Compound & Symmetry & Case & Method & Remark & Result \\
\hline
InSH & #6 & ε = +2% along [001], all other strain components zero & rev-vdW-DF2 & - & hole effective mass (harmonic mean over directions) 2.384 m₀; strain energy 1.305 meV/atom; uniaxial stress (tension positive) 1.083 GPa \\
BaSrHf2O6 & I-42m & - & DFT (PBEsol) & doubtful & hole effective mass (harmonic mean over directions) 2.263 m₀ \\
CsNaZnS$_2$ & #15 & ε = +3% along [100], all other strain components zero & DFT (r2SCAN) & - & hole effective mass (harmonic mean over directions) 0.932 m₀; strain energy 2.559 meV/atom; uniaxial stress (tension positive) 1.113 GPa \\
B3 beryllium sulphide & - & - & DFT (PBEsol) & - & hole effective mass (harmonic mean over directions) 0.451 m₀ \\
Cs3Li3As2 & R-3m & - & DFT (r2SCAN) & - & hole effective mass (harmonic mean over directions) 1.941 m₀ \\
Ag$_2$CdSiS$_3$Te & #8 & - & HLE17 & - & hole effective mass (harmonic mean over directions) 1.002 m₀ \\
BaTa$_2$Se$_2$S$_4$ & #8 & at a pressure of 1 GPa & DFT (PBEsol) & - & hole effective mass (harmonic mean over directions) 0.401 m₀ \\
Ba$_2$SrBr$_6$ & #189 & - & DFT (PBEsol) & - & hole effective mass (harmonic mean over directions) 0.925 m₀; G$_{Hill}$ 14.71 GPa; isotropic Young's modulus in the Voigt–Reuss–Hill (VRH) scheme 38.53 GPa; C$_{11}$ 54.34 GPa; C$_{12}$ 28.57 GPa \\
Ta$_2$Se$_5$ & #15 & - & DFT (r2SCAN) & doubtful: the gap is so narrow that the bands may be inverted & hole effective mass (harmonic mean over directions) 0.204 m₀ \\
LuInCl2Br4 & C2 & - & DFT (r2SCAN) & - & hole effective mass (harmonic mean over directions) 1.574 m₀ \\
Cd$_3$Zn$_2$SSe$_4$ & #160 & - & DFT (PBEsol) & - & hole effective mass (harmonic mean over directions) 0.220 m₀ \\
BaSCl & #12 & - & DFT (PBEsol) & doubtful: two programs disagree under PBEsol & hole effective mass (harmonic mean over directions) 2.437 m₀ \\